{"compound": "GaInTe3 monolayer, α-In2Se3 structure, tellurium-gallium-tellurium-indium-tellurium from the bottom", "system": "relaxed from a polar start, fourfold metal below and sixfold above", "method": "PBEsol in Quantum ESPRESSO on VASP's geometries", "remark": "not checked against measurements", "out-of-plane 2D polarization (positive upward) [pC/m]": -7.92}